First-principles data

amorphous MoO3 with 4.1 × 10¹⁴ OH/cm² (model of Mo native oxide), reaction O-H* + Ru(EtCp)2 → O-Ru(EtCp)* + EtCpH (Ru(EtCp)2 = bis(ethylcyclopentadienyl)ruthenium) at a full inhibitor layer of 3-hexyne (bound by hexyne + H* → C6H11*; 2.7 per nm²), 1.46 nm² cell
functional: optB88-vdW//r²SCAN+rVV10
remark: not checked against measurements; one patch of a glass that a learned potential made
reaction energy between isolated reactants and isolated products: 1.53 eV